DFT results

With r2SCAN, we obtain for PtPdRhHf in Pmmm a zz component of the Pt electric-field-gradient tensor in its principal axis system of -10.8 ×10²¹ V/m² and an EFG asymmetry (Pt) of 0.32.
Calculations on ZnRuCr in I4mm with r²SCAN with spin–orbit coupling yield a Cr orbital moment for magnetization along the c axis of 0.009 μ_B, a Ru orbital moment for magnetization along the c axis of 0.051 μ_B, a Cr orbital moment for magnetization along the a axis of 0.006 μ_B and a Ru orbital moment for magnetization along the a axis of 0.032 μ_B.
Calculations on MoRh2Pt6 in P42/mnm with r2SCAN yield an EFG asymmetry (Mo) of 0.13.
With r2SCAN, we obtain for the Mössbauer hyperfine parameters of 197Au in AuYO2 in R-3m a ΔEQ(Au) of -3.92 mm/s, a zz component of the Au electric-field-gradient tensor in its principal axis system of -36.9 ×10²¹ V/m² and an EFG asymmetry (Au) of 0.00.
With r2SCAN, we obtain for IrMgSr2O6 in I4/m a zz component of the Ir electric-field-gradient tensor in its principal axis system of 1.31 ×10²¹ V/m², an EFG asymmetry (Ir) of 0.00, an Ir NQCC (absolute value) of 25.8 MHz and a highest NQR transition frequency for Ir of 12.9 MHz.
With HSE06, we obtain for indium on the scandium site in ZrIn3Sc3Se8 in R-3m a charge-state transition level (-1/0) referenced to the VBM of 0.12 eV and a charge-state transition level (-1/0) under the CBM of 0.17 eV.
With HSE06, we obtain for a chlorine interstitial in amorphous Zr2Al2O7 (site-to-site average) (remark: this method missed its lab check; a learned potential made the glass; only 2 of 6 sites gave a value) an Et − EV, vertical transition 0 → +1 of -0.23 eV and a 0 → +1 charge transition level below the conduction band bottom, atoms fixed in the relaxed structure of charge state 0 of 5.72 eV.
Calculations on the 1L MoSe2/a-Al0.9Ba0.1O1.45 interface with r2SCAN (remark: a learned potential made the glass; this method failed its lab check) yield a gate insulator density ρ_ins of 3.140 g/cm³ and an electronic contribution to the insulator's dielectric constant of 2.626.
Calculations on Si vacancy in Sr3Ta6Si4O26 in P-62m with r²SCAN with HSE06 band edges yield an unpaired electron number in the q = +4 state of 2.
With r²SCAN+rVV10 and r²SCAN, we obtain for CdSe in P42/mnm a polaron-renormalized hole effective mass of 1.5 mₑ.
Calculations on AlFeTa in Amm2 with r²SCAN with spin–orbit coupling yield a magnetocrystalline anisotropy K of 0.63 MJ/m³, a magnetocrystalline energy of 0.17 meV per magnetic atom, a magnetic anisotropy field HK of 6.0 T, a magnetic hardness parameter √(K/(μ₀M_s²)) of 3.40 and a theoretical maximum energy product of 14 kJ/m³.
With r2SCAN, we obtain for Pt4Ru in I4/m a zz component of the Pt electric-field-gradient tensor in its principal axis system of -3.91 ×10²¹ V/m² and an EFG asymmetry (Pt) of 0.99.